compound & case & functional & remark & standard Gibbs energy change at 25 °C [kJ/mol] \\
\hline
aqueous conversion of [Mg(C2O4)(H2O)4] (octahedral, singlet, ligand bound by 2 carboxyl O) to [Mg(C2O4)(H2O)5] (octahedral, singlet, ligand bound by 1 carboxyl O) & balanced by liquid water; ligand, in any protonation state: oxalate & PBE0-D3(BJ)/SMD//B3LYP-D4 with no outer waters & not checked against measurements & 29.3 \\
aqueous conversion of [WO2(C6H4NO2)(OH)(H2O)] (distorted octahedral, singlet, ligand bound by 1 carboxyl O and 1 ring N) to [WO2(C6H4NO2)(OH)] (trigonal bipyramidal, singlet, ligand bound by 1 carboxyl O and 1 ring N) & balanced by liquid water; ligand, in any protonation state: picolinate & r²SCAN-D4/SMD//B3LYP-D4 with no outer waters & not checked against measurements & 19.2 \\